DFT results

SevenNet-0 (machine-learned potential) gives Ni$_{2}$SbZn (space group Fm$\bar{3}$m, #225) (remark: without LO-TO splitting) a highest Γ-point phonon frequency of 142 cm-1.
MACE-MPA-0 (machine-learned potential) gives AgPt$_{5}$ (space group Cmmm, #65) (remark: without LO-TO splitting) a highest Γ-point phonon frequency of 176 cm-1.
PET-MAD-S 1.6 (machine-learned potential) gives MoNW (space group P4/nmm, #129) a heat of formation of -0.17 eV/atom.
PBEsol gives CsScSe$_{2}$ (space group R$\bar{3}$m, #166) an incompressibility of 43 GPa.
MS-B86bl predicts that LaNbO$_{6}$Sr$_{2}$ (space group I4/m, #87) has a cell volume per atom of 15.5 Å3/atom.
PET-OMat-S (machine-learned potential) predicts that ZnO (space group P3m1) (+1.2% biaxial strain in the (0001) plane) has a lowest ω$_{opt}$(Γ) (< 0 if imaginary) of 59.21 cm-1.
r²SCAN gives Al$_{6}$Hf$_{4}$NbW (space group C2/m, #12) an electronic DOS in a window of about ±0.4 eV centered on the Fermi energy of 0.542 states/eV per atom.
PBEsol predicts that BaCd$_{2}$LaZn$_{2}$ (space group P$\bar{3}$m1, #164) (keeping the BaLaAu$_{2}$Zn$_{2}$ lattice) has a ρλ along the c-axis of 19.68 10⁻¹⁶ Ω m².
mBJ predicts that AgKO (space group P4/nmm, #129) (remark: doubtful) has a hole effective mass (harmonic mean over directions) of 3.191 m_0.
PET-OMat-S (machine-learned potential) predicts that Hf2MnN (space group Cmcm) has a lowest ω$_{opt}$(Γ) (< 0 if imaginary) of 70.62 cm-1.
r²SCAN predicts that CaMnRhP2 (space group I-4m2) has an electronic DOS in a window of about ±0.4 eV centered on the Fermi energy of 0.439 states/eV per atom.
r²SCAN gives Mo$_{4}$Nb$_{3}$Ni (space group P4/mmm, #123) a cell volume per atom of 15.8 Å3/atom.
r²SCAN+SOC predicts that Ba$_{2}$CaCdSr (space group P4/mmm, #123) has a cell volume per atom of 55.6 Å3/atom.
PBEsol gives CuGeSr (space group P6$_{3}$/mmc, #194) a lowest ω$_{opt}$(Γ) (< 0 if imaginary) of 68.89 cm-1.
HSE06 predicts that F$_{6}$MgZr (space group Fm$\bar{3}$m, #225) has a cell volume per atom of 15.9 Å3/atom.
optB88-vdW gives Y2ScInN4 (space group Cmmm) a cell volume per atom of 13.7 Å3/atom.
PBEsol predicts that Al$_{2}$Bi$_{3}$Ga$_{3}$P$_{2}$ (space group R3m, #160) (remark: without LO-TO splitting) has a highest Γ-point phonon frequency of 398 cm-1.
PBEsol predicts that In4AlP4Sb (space group Imm2) has a cell volume per atom of 25.9 Å3/atom.
HSE06 predicts that BaSrPt (space group I4mm) has an incompressibility of 24 GPa.
r²SCAN+D3(BJ) gives Ag$_{2}$CsKO$_{4}$ (space group C2, #5) (-1% (001) biaxial strain) (remark: without LO-TO splitting) a highest Γ-point phonon frequency of 598 cm-1.
rSCAN predicts that CdGe$_{2}$O$_{4}$Zn (space group Pm, #6) (remark: doubtful: it includes the strain energy of another functional's geometry) has a heat of formation of -1.29 eV/atom.
PET-OMat-S (machine-learned potential) gives ZnMnSn (space group P4/nmm) (on the lattice of MgMnSn) (remark: without LO-TO splitting) a highest Γ-point phonon frequency of 176 cm-1.
DSH gives Br$_{2}$CdH$_{4}$O$_{2}$ (space group C2/m, #12) a computed smallest direct gap of 6.426 eV.
GFN1-xTB (tight binding) gives SnSi4C5 (space group I-4) (remark: without LO-TO splitting) a highest Γ-point phonon frequency of 784 cm-1.
PBEsol predicts that AuHfPdPt (space group I$\bar{4}$m2, #119) has an incompressibility of 213 GPa.
HISS gives Bi$_{2}$BrO$_{4}$Tm (space group P4/mmm, #123) (remark: doubtful: the run may have ended in a false, metastable or unconverged electronic or spin state) a net magnetic moment μ of 0.25 μ_B/atom.
PBEsol+SOC gives TiZrCN (space group R3m) (on the lattice of HfZrCN) a computed bandgap energy of 0.00 eV.
PBEsol+SOC predicts that CeRbS$_{2}$ (space group R$\bar{3}$m, #166) (-1.2% [1$\bar{1}$00] uniaxial strain) has a largest single-site spin moment (m$_{max}$) of 0.864 μ_B and a magnitude of the largest atomic orbital magnetic moment of 0.689 μ_B.
r²SCAN gives Ru$_{3}$Si (space group Fm$\bar{3}$m, #225) (keeping the Fe$_{3}$Si lattice) (remark: without LO-TO splitting) a highest Γ-point phonon frequency of 375 cm-1.
r²SCAN predicts that BFe$_{2}$ (space group C2/m, #12) has a net magnetic moment μ of 1.54 μ_B/atom. Measurements on BFe2 (CuAl2 type, I4/mcm) find a saturation moment per atom of 1.27 μB.
HSE06 predicts that N$_{2}$TaZn (space group I4$_{1}$/amd, #141) has a heat of formation of -0.53 eV/atom.
r²SCAN predicts that In$_{6}$Ir (space group P4/mmm, #123) (at 4 GPa) has a volume change of -5.603 %.